added Ir atom in a-InGaZnO₄, Fermi level in the centre of the gap | r2SCAN+rVV10 on r2SCAN geometries (remark: not checked against measurements; a learned potential made the glass; charge or spin leaves the guest in some cells) | most stable charge state: 3 e
extra Be atom in organosilicate glass (SiCOH), CH₂ bridge fraction 25%, Fermi level in the centre of the gap | HSE06 on r2SCAN geometries (remark: not checked against measurements; the glass is a bond-switching model; no lower charge was tried) | most stable charge state: 0.00 e
an extra Ni atom in amorphous HfAl2O5, Fermi level at mid-gap | DD-PBE0 on r2SCAN geometries (remark: not checked against measurements; a learned potential made the glass) | most stable charge state: 2 e
carborundum (SiC) (P6₃mc, hexagonal), arsenic on the silicon sublattice at the Si core of a basal 90° Shockley partial, 4H polytype, Burgers vector 1/3⟨1-100⟩, line along ⟨11-20⟩, glide plane (0001), core structure: glide set, with the single-period reconstruction, one defect per 12.3 Å of line | HSE06 on r2SCAN geometries (remark: not checked against measurements) | most stable charge state (at the core, Fermi level at mid-gap): 1 e | most stable charge state (in the bulk, Fermi level at mid-gap): 1 e | transition level above the bulk valence band (+1/0, at the core): 1.82 eV | transition level above the bulk valence band (0/-1, at the core): 2.04 eV
indium monophosphide (InP) (F-43m, cubic), Si_P at the In-core Lomer edge dislocation, Burgers vector 1/2⟨110⟩, line along ⟨110⟩, glide plane (001), core structure: 5/7 ring, one defect per 16.7 Å of line | HSE06 on r2SCAN geometries (remark: not checked against measurements; the crystal between the cell's cores is strongly sheared) | most stable charge state (at the core, Fermi level at mid-gap): 1 e | most stable charge state (in the bulk, Fermi level at mid-gap): -1 e | transition level above the bulk valence band (0/-1, in the bulk): 0.14 eV
an extra La atom in borosilicate glass with four B to 15 Si, Fermi level at mid-gap | HSE06 on r2SCAN geometries (remark: not checked against measurements; the glass is a bond-switching model) | most stable charge state: 1 e
extra Ti atom in organosilicate glass (SiCOH), CH₂ bridge fraction 25%, Fermi level in the centre of the gap | DFT-r2SCAN (remark: not checked against measurements; the glass is a bond-switching model) | most stable charge state: 1 e
added Rh atom in a-Al₃O₃N, Fermi level in the centre of the gap | DD-PBE0 on r2SCAN geometries (remark: not checked against measurements; a learned potential made the glass) | most stable charge state: 1 e